scalar-relativistic r²SCAN predicts that an isolated system of one neutral lithium atom and one neutral vanadium atom (lowest electronic state identified) has an excitation energy from the lowest to the next electron configuration found at 1.1 Å of 0.02 eV, an excitation energy from the lowest to the next electron configuration found at 1.2 Å of 0.17 eV, an excitation energy from the lowest to the next electron configuration found at 1.3 Å of 0.12 eV, an excitation energy from the lowest to the next electron configuration found at 1.4 Å of 0.39 eV, an excitation energy from the lowest to the next electron configuration found at 1.5 Å of 0.32 eV and an excitation energy from the lowest to the next electron configuration found at 1.6 Å of 0.21 eV.